Computed values

- beta-BaV2(P2O7)2: r²SCAN+U square root of the a-axis mean-square displacement of Ba at 298 K 0.127 angstrom, square root of the b-axis mean-square displacement of Ba at 298 K 0.093 angstrom, rms displacement of Ba along c at 298 K 0.135 angstrom, square root of the a-axis mean-square displacement of V at 298 K 0.066 angstrom, square root of the b-axis mean-square displacement of V at 298 K 0.065 angstrom, rms displacement of V along c at 298 K 0.072 angstrom
- LaAu2Si2 (#139): r2SCAN meta-GGA rms displacement of La along c at 298 K 0.079 angstrom, rms vibrational amplitude of lanthanum in a direction perpendicular to c at 298 K 0.077 angstrom, rms displacement of Au along c at 298 K 0.102 angstrom, rms vibrational amplitude of gold in a direction perpendicular to c at 298 K 0.101 angstrom, rms displacement of Si along c at 298 K 0.080 angstrom, rms vibrational amplitude of silicon in a direction perpendicular to c at 298 K 0.088 angstrom
- LiInSi2O6 (C2/c): r2SCAN meta-GGA square root of the a-axis mean-square displacement of Si at 298 K 0.064 angstrom, square root of the b-axis mean-square displacement of Si at 298 K 0.072 angstrom, rms displacement of Si along c at 298 K 0.061 angstrom, square root of the a-axis mean-square displacement of O at 298 K 0.082 angstrom, square root of the b-axis mean-square displacement of O at 298 K 0.095 angstrom, rms displacement of O along c at 298 K 0.080 angstrom
- Ba2SrSi6O12N2 (#147): r2SCAN meta-GGA rms displacement of Ba along c at 298 K 0.083 angstrom, rms vibrational amplitude of barium in a direction perpendicular to c at 298 K 0.100 angstrom, rms displacement of Sr along c at 298 K 0.104 angstrom, rms vibrational amplitude of strontium in a direction perpendicular to c at 298 K 0.087 angstrom, rms displacement of Si along c at 298 K 0.073 angstrom, rms vibrational amplitude of silicon in a direction perpendicular to c at 298 K 0.065 angstrom
- double perovskite NaSm2IrO6: r2SCAN meta-GGA square root of the a-axis mean-square displacement of Ir at 298 K 0.060 angstrom, square root of the b-axis mean-square displacement of Ir at 298 K 0.057 angstrom, rms displacement of Ir along c at 298 K 0.060 angstrom, square root of the a-axis mean-square displacement of O at 298 K 0.089 angstrom, square root of the b-axis mean-square displacement of O at 298 K 0.081 angstrom, rms displacement of O along c at 298 K 0.091 angstrom
- SrMg2O3 (Immm): r2SCAN meta-GGA square root of the a-axis mean-square displacement of Sr at 298 K 0.081 angstrom, square root of the b-axis mean-square displacement of Sr at 298 K 0.084 angstrom, rms displacement of Sr along c at 298 K 0.079 angstrom, square root of the a-axis mean-square displacement of Mg at 298 K 0.070 angstrom, square root of the b-axis mean-square displacement of Mg at 298 K 0.065 angstrom, rms displacement of Mg along c at 298 K 0.066 angstrom
- AgInSnTe4 (#82): r²SCAN+rVV10 rms displacement of Ag along c at 298 K 0.162 angstrom, rms vibrational amplitude of silver in a direction perpendicular to c at 298 K 0.163 angstrom, rms displacement of In along c at 298 K 0.130 angstrom, rms vibrational amplitude of indium in a direction perpendicular to c at 298 K 0.139 angstrom, rms displacement of Sn along c at 298 K 0.120 angstrom, rms vibrational amplitude of tin in a direction perpendicular to c at 298 K 0.125 angstrom
- NiCoF4 (#65): r²SCAN+U square root of the a-axis mean-square displacement of Ni at 298 K 0.081 angstrom, square root of the b-axis mean-square displacement of Ni at 298 K 0.081 angstrom, rms displacement of Ni along c at 298 K 0.070 angstrom, square root of the a-axis mean-square displacement of Co at 298 K 0.089 angstrom, square root of the b-axis mean-square displacement of Co at 298 K 0.077 angstrom, rms displacement of Co along c at 298 K 0.069 angstrom